the gas-phase dissociative electron attachment e⁻ + AlH3(thf) → AlH2(thf) + H⁻, thf: tetrahydrofuran | r²SCAN-D4//ωB97X-D3(BJ) (remark: not checked against measurements) | thermochemical threshold energy at 0 K 2.84 eV
electron-induced loss of a singly charged hydrogen cation from gas-phase GeH2(CF3) leaving neutral GeH(CF3) and 2 free electrons | r²SCAN-D4//ωB97X-D3(BJ) (remark: not checked against measurements) | thermochemical threshold energy at 0 K 16.08 eV
the gas-phase dissociative electron attachment e⁻ + InMe2(NiPr2) → InMe(NiPr2)⁻ + CH3 | B2GP-PLYP-D3(BJ)//ωB97X-D3(BJ) (remark: not checked against measurements) | thermochemical threshold energy at 0 K 1.08 eV
gas-phase dissociative ionization e⁻ + GeMe2(NMe2) → GeMe2 + NMe2⁺ + 2 e⁻ | r²SCAN-D4//ωB97X-D3(BJ) (remark: not checked against measurements; a structure keeps a stray imaginary mode; a ground state's spin is unsure; the ion is taken intact, though it has a lower isomer) | thermochemical threshold energy at 0 K 10.65 eV